Computed values

In4N2PSb (P3m1), -3% biaxial strain in the (0001) plane; r²SCAN; lattice parameter a 3.806 Å; mass per unit volume 6.224 g/cm3; average distance from each atom to its closest neighbor 2.333 Å; minimum first-shell distance around In 2.166 Å; perpendicular strain ε⊥ along the (0001) normal 2.818 %
Ge₂Sn₅Si (Cmm2), +3% (001) biaxial strain; r²SCAN; density of states N(E) averaged over approximately EF ± 0.2 eV 0.100 states/eV per atom; ΔE vs. the undeformed cell 13.61 meV per atom; average in-plane stress (tensile positive) 2.263 GPa
LaAuTe2 (Pnnm); PBEsol; cell volume per atom 32.9 Å^3/atom
Hf₂ZrGa₃ (Cmmm), +2.25% biaxial strain parallel to (001), zero out-of-plane strain; HISS; density of states N(E) averaged over approximately EF ± 0.2 eV 0.517 states/eV per atom; ΔE vs. the undeformed cell 15.41 meV per atom; average in-plane stress (tensile positive) 5.644 GPa